Computed values

r2SCAN+rVV10+SOC gives I substituting for Te in HfTaSe3Te (space group P3m1) (1 in 4) a substitution energy E_sub of -0.70 eV.